First-principles data

## Sb2 Sn1 Sr1 Zn1 (No. 36)
PBEsol results
volume per atom: 28.2 Å^3/atom

## ZnSc2Ni (P4/mmm)
r²SCAN results
volume per atom: 17.1 Å^3/atom

## Ge1 Sb1 Se1 (No. 12)
HSE06+D3 results
volume per atom: 28.5 Å^3/atom

## Al1 In1 Se2 (No. 2)
PBEsol results
volume per atom: 25.9 Å^3/atom

## UPd2Ge2 (I4/mmm)
MACE-MPA-0 (machine-learned potential) results
remark: not the ground state
volume per atom: 18.4 Å^3/atom

## Ag3MnF7 (Cm)
PBEsol results
volume per atom: 13.8 Å^3/atom

## Bi1 La3 Te2 (No. 12)
r²SCAN results
volume per atom: 35.2 Å^3/atom

## Mg2Sc4SnSi3 (Amm2)
PET-OMat-S (machine-learned potential) results
volume per atom: 19.9 Å^3/atom